Calculated properties

Q: What does optB88-vdW//rev-vdW-DF2 give for bond cleavage in adsorbed SiCl2I2 yielding SiCl2I* + I* on the Mo/Si termination of tetragonal MoSi2(110) (remark: not checked against measurements)?
A: The energy change of the surface reaction, each species adsorbed on its own is -0.57 eV.

Q: What does DFT (r2SCAN) give for a Zn atom (bonded to 4 O; 3.05 Å from the defect) at an O vacancy holding one H (charge -1; as H on metal; the missing O was bonded to 3 In and 1 Zn; nearest metals In at 2.0 Å, In at 2.1 Å, Zn at 2.3 Å, In at 2.5 Å and Zn at 3.3 Å) in amorphous In-Ga-Zn oxide (In:Ga:Zn = 2:1:1) (remark: not checked against measurements; a learned potential made the glass; it may ionize in a larger cell; metals trap two of the electrons, and in HSE06 such forms are almost never as stable as charge +1; includes a lasting rearrangement of the glass; without the cell's charged background, about 0.2 eV higher per unit of positive charge; with the core hole its sign may differ)?
A: The initial-state Zn 1s core-level shift (CLS) from the mean Zn binding energy in the defect-free film is -0.17 eV and the Zn 1s binding energy shift in the initial-state approximation, relative to the same atom without the defect is -0.33 eV.

Q: What does rev-vdW-DF2 give for bis(hexafluoroacetylacetonato)copper adsorbed on bare Cu(111) (coverage 0.67 per nm², intact) (remark: partly dissociated, with a bond stretched by over 18%)?
A: The shortest Cu(ads)–Cu(surf) bond is 2.43 Å.

Task: estimate the hybrid DFT (HSE06) result for H_Se in 2H-WSe2.
Answer: nearest-neighbor H-W distance (charge state 0) 2.03 Å, distance of the H atom from the lattice site, charge 0 0.74 Å, nearest-neighbor H-W distance (charge state -1) 2.04 Å and distance of the H atom from the lattice site, charge -1 0.77 Å

Task: estimate the scalar-relativistic r2SCAN result for a single gas-phase pair of neutral P and As atoms (lowest state found, referenced to the free atoms) (remark: not checked against measurements).
Answer: interaction energy at a separation of 1.8 Å -3.515 eV and interaction energy at a separation of 2 Å -4.287 eV

Q: What does rev-vdW-DF2 give for the band of the N-H stretch of hydrogen-bonded NH bonded to two Si (one mode per cell) at the reacting site after the step N-H* + SiH3(NiPr2) → N-SiH3* + HNiPr2 on β-Si3N4(0001) with 6.0 NH2 and 6.0 NH per nm² (1.5 nm² cell) (remark: the product may have lower forms)?
A: The d_avg of the bonds involved in the stretching mode is 1.030 Å.

Task: estimate the harmonic transition-state theory on optB88-vdW//rev-vdW-DF2 result for the reaction Ru(C6H6)(chd)* → Ru(chd)* + C6H6* on Ru(0001) precovered with 7.5 O per nm² (1.59 nm² cell, chd: 1,3-cyclohexadiene) (remark: the same calculation in rev-vdW-DF2 missed its lab check on clean surfaces' barriers; any barrier to entering the layer is left out; DFT didn't follow the whole path; the saddle is mainly another motion than the bond's breaking; may be too fast, as any rise to the separated fragments isn't counted).
Answer: decadic logarithm of the reactive sticking coefficient at 300 °C in the absence of blocking by the layer -2.8

Task: estimate the LAK on r2SCAN geometries result for an O atom (bonded to 1 In, 1 Ga and 1 Zn; 3.66 Å from the defect) at an O vacancy (charge +2; the missing O was bonded to 2 In and 2 Zn; nearest metals In at 2.4 Å, Zn at 2.7 Å, In at 2.8 Å, Zn at 3.2 Å and In at 3.6 Å) in amorphous indium gallium zinc oxide with an atomic ratio of In:Ga:Zn = 2:1:2 (remark: such values missed their lab check; a learned potential made the glass; includes a lasting rearrangement of the glass).
Answer: ¹⁷O quadrupole coupling C_Q (eQV_zz/h) 3.52 MHz